HfTi4V2N7 [R3m] | DFT-PBEsol | mean density of states in a window of roughly ±0.4 eV centred on EF: 0.531 states/eV per atom
Co2SO4F2 [C2/c] | DFT-r2SCAN | maximum local spin moment: 2.740 μ_B